First-principles data

crystal, space group, system, functional, remark, formation enthalpy [eV/atom]
niobium tetratelluride (NbTe4), "P4/mcc, tetragonal", -, rSCAN, doubtful: it includes the strain energy of another functional's geometry, -0.4
IrCu15, "P-6m2, hexagonal", -, DFT-LDA, doubtful: it includes the strain energy of another functional's geometry, 0.0
ordered FeSi4As1.5P2.5, "P1, triclinic", P1 order with 42% unlike pairs, DFT (PBEsol), -, -0.3
Cu6In2SnSb, "Pmm2, orthorhombic", -, r2SCAN meta-GGA, -, 0.1